According to rev-vdW-DF2//r²SCAN+rVV10, MoO2Cl2 adsorbed on a full inhibitor layer of trimethylamine (bound by NMe3 → C3H8N* + ½ H2; 3.3 per nm²) on clean Mo(110) surface (1.54 nm² cell) (remark: not checked against measurements) has an adsorption energy for molecular (undissociated) adsorption, negative if favorable of -4.26 eV.

According to ωB97M-V//r²SCAN+rVV10, bis(tert-butylimido)bis(dimethylamido)molybdenum adsorbed on hydroxylated ZrO2(-111) in the monoclinic phase, with 4.5 bridging OH/nm² (1.33 nm² cell) (remark: not checked against measurements; includes a rearrangement of the surface) has an adsorption energy for molecular (undissociated) adsorption, negative if favorable of -2.48 eV.

At the optB88-vdW//r²SCAN+rVV10 level, bis(cyclopentadienyl)cobalt adsorbed on clean W(110) surface (1.13 nm² cell) (remark: not checked against measurements; the adsorbed molecule has a nearly broken bond) shows an adsorption energy for molecular (undissociated) adsorption, negative if favorable of -3.64 eV.

At the optB88-vdW//r²SCAN+rVV10 level, RuO4 adsorbed on a full inhibitor layer of pyrrole (bound by pyrrole → C4H4N* + ½ H2; 3.9 per nm²) on clean (100) surface of TiN (1.78 nm² cell) (remark: not checked against measurements; the inhibitors move aside, over an unknown barrier) shows an adsorption energy for molecular (undissociated) adsorption, negative if favorable of -4.89 eV.

According to optB88-vdW//r²SCAN+rVV10, RuO4 adsorbed on a full inhibitor layer of octylphosphonic acid (bound by OctPO3H2 + OH* → PC8H18O3* + H2O; 4.1 per nm²) on a-SiO2 (4.1 OH/nm²) (1.45 nm² cell) (remark: not checked against measurements; one patch of a glass that a learned potential made; the slab has a lower form) has an adsorption energy for molecular (undissociated) adsorption, negative if favorable of -0.66 eV.

At the ωB97M-V//r²SCAN+rVV10 level, tetrakis(dimethylamido)hafnium adsorbed on a full inhibitor layer of acetic acid (bound by AcOH + NH2* → C2H3O2* + NH3; 4.3 per nm²) on amorphous Si3N4 with surface densities of 4.3 NH2 and 4.3 NH per nm² (1.16 nm² cell) (remark: not checked against measurements; one patch of a glass that a learned potential made; the slab has a lower form) shows an adsorption energy for molecular (undissociated) adsorption, negative if favorable of -0.98 eV.

According to rev-vdW-DF2//r²SCAN+rVV10, MoCl5 adsorbed on a full inhibitor layer of (dimethylamino)trimethylsilane (bound by SiMe3(NMe2) + H* → SiC3H9* + C2H7N; 2.7 per nm²), less one molecule per cell, on a-Al2O3 (7.2 OH/nm²) (1.11 nm² cell) (remark: not checked against measurements; one patch of a glass that a learned potential made; the slab has a lower form) has an adsorption energy for molecular (undissociated) adsorption, negative if favorable of -1.22 eV.

According to optB88-vdW//r²SCAN+rVV10, methoxo(methyl)bis(methylcyclopentadienyl)hafnium adsorbed on clean Ru(0001) surface (1.01 nm² cell) (remark: not checked against measurements; crowded by its periodic images; the adsorbed molecule has a nearly broken bond) has an adsorption energy for molecular (undissociated) adsorption, negative if favorable of -1.74 eV.